Simulation summary

formula	symmetry	system	functional	remark	result	observed
Zr2TiNb3N6	P3m1	S substituting for N (site 3 of 6), 1 in 24	r2SCAN meta-GGA	-	lattice parameter a 3.046 Å; unit-cell edge length c 16.63 Å; average distance from the impurity site to the 6 nearest atoms 2.390 Å; change in average atomic volume 2.043 %	-
CaMgAuAl	C2/m, no. 12	(100) face, 10.3 Å thin film	r2SCAN meta-GGA	-	E_surf 0.73 J m⁻²	-
chalcopyrite CdSiAs2	I-42d	W substituting for Cd, 1 in 8	DD-RSH-CAM	doubtful	computed widest band gap in the vicinity of the Fermi level 0.742 eV	CdSiAs2 (chalcopyrite, I-42d): band gap = 1.52 eV (300 K, direct, undoped)
Au3In2Sn	P21/m, no. 11	-	rev-vdW-DF2	-	density of states within about 0.4 eV of the Fermi energy 0.324 states/eV per atom	-
Sr2CdO3	P-3m1	(10-10) surface, 12.3 Å film	r2SCAN meta-GGA	-	valence band maximum below the vacuum level 4.01 eV	-
Ca2Pb4Se3S3	Pmmm	-	PET-OMat-S (machine-learned potential)	-	Hill shear modulus 26.36 GPa; VRH-averaged elastic modulus E 66.97 GPa; highest zone-center phonon frequency of the computed cell 227.3 cm⁻¹; Poisson's ratio (Voigt–Reuss–Hill average) 0.270; v_L (polycrystal) 3.665 km s⁻¹; isotropic aggregate V_S 2.056 km s⁻¹	-
K2CO3	P21/c	neutral O vacancy (site 3 of 3), 24-atom cell, from the pure elements	r2SCAN meta-GGA	-	defect formation energy 4.90 eV	-
Co2B	I4/mcm, no. 140	silicon-for-cobalt substitution, doped with 25% silicon	DFT (PBEsol)	-	lattice parameter a 5.115 Å; unit-cell edge length c 3.911 Å; average distance from the impurity site to the 15 nearest atoms 2.457 Å; change in average atomic volume 0.994 %	-
Sc4ZrRu5	P4/mmm, no. 123	(110) face, 9.0 Å thin film	HSE06 hybrid DFT	-	density of states within about 0.2 eV of the Fermi energy 0.592 states/eV per atom	-
2H-CrS2	P63/mmc, no. 194	bismuth-for-chromium substitution, site fraction 1/8	r2SCAN+rVV10	doubtful: the moment doesn't fit the electron count, so bands are partly filled on this k-mesh	net magnetic moment of the simulation cell (spin only) 13.8 μ_B; maximum spin magnetic moment on a single atom 2.415 μ_B	-
Ta3CN2	P-6m2, no. 187	sulfur-for-nitrogen substitution (site 1 of 2), site fraction 1/16	MACE-MPA-0 (machine-learned potential)	-	ΔE_sub 1.60 eV	-
InGaSeTe	P63mc, no. 186	isolated sheet, number of layers: 2	MS1	doubtful	valence band maximum below the vacuum level 5.76 eV	-
DyCu4In	F-43m, no. 216	yttrium-for-dysprosium substitution, site fraction 1/4	r2SCAN meta-GGA	-	density of states within about 0.4 eV of the Fermi energy 0.633 states/eV per atom; spin polarisation in the vicinity of the Fermi level -61.39 %; net magnetic moment of the simulation cell (spin only) 14.64 μ_B; maximum spin magnetic moment on a single atom 4.741 μ_B	-
Ba2AuCu	-	(11-20) surface slab, approximately 9 Å thick	N12-SX	doubtful: this k-mesh is coarse for a metal	work function φ 2.37 eV	-
SrFe2O6	P-31m	-	r2SCAN+rVV10	doubtful: it includes the strain energy of another functional's geometry	ΔH_f -1.79 eV atom⁻¹	-
HfNbSn2S8	P3m1, no. 156	bromine-for-sulfur substitution (site 7 of 8), site fraction 1/24	optB88-vdW	doubtful: it includes the strain energy of another functional's geometry	ΔE_sub -0.08 eV	-